We ran DFT-r2SCAN on Os2Re3Nb3Ta in I4mm, No. 107 and found that its formation enthalpy is -0.23 eV per atom.
When TlSbBr4 in P2/c, No. 13 is calculated with DFT-PBE, the volume is 39.8 A^3/atom.
When HfMn2Sb in I4/mmm, No. 139 is calculated with DFT-r2SCAN, the formation enthalpy is -0.15 eV per atom.
When Cu5Ir3Ni2 in P-4, No. 81 is calculated with DFT-PBE, the magnetic moment per atom is 0.00 Bohr magnetons per atom.
When YLiSiO4 in Pbcn, No. 60 is calculated with DFT-HSE06, the magnetic moment per atom is 0.00 Bohr magnetons per atom.
We ran DFT-PBE on MgC2O4 in P2_1/c, No. 14 and found that its magnetic moment per atom is 0.00 Bohr magnetons per atom.
When L12 Ni3Si is calculated with a learned potential, in random cells that it relaxed and DFT didn't, the ordering energy from a machine-learning potential, with cells relaxed by the potential rather than by DFT is 160 meV/atom.
We ran DFT-HSE06 on TaLuRa2O6 in Fm-3m, No. 225 and found that its calculated band-gap energy is 5.12 eV.